crystal  symmetry  case  functional  frequency at which the normalised accumulated lattice thermal conductivity for 100 nm crystallites reaches 50% [cm⁻¹]  frequency at which the normalised accumulated lattice thermal conductivity for 100 nm crystallites reaches 90% [cm⁻¹]
monoclinic Ge1 N4 Sr4  P21/c  at 600 K  r2SCAN  44  160